Simulation summary

| Formula | Space group | System | Theory | Remark | Ballistic-limit G/W (chemical potential shift Δμ = -0.2 eV) [G₀/nm] | Ballistic-limit G/W (chemical potential shift Δμ = -0.1 eV) [G₀/nm] | Ballistic-limit G/W (chemical potential shift Δμ = +0.1 eV) [G₀/nm] | Ballistic-limit G/W (chemical potential shift Δμ = +0.2 eV) [G₀/nm] |
|---|---|---|---|---|---|---|---|---|
| platinum silicide (PtSi) | Pnma, #62 | unsupported (100) film with a thickness of 1.68 nm, made, [010] transport at 300 K, 24 atomic layers, two Si-terminated surfaces with an as-cut outer Si–Pt interlayer distance of 0.96 Å | PBEsol on rescaled r2SCAN geometries | not checked against measurements | 9.32 | 8.51 | 7.18 | 7.26 |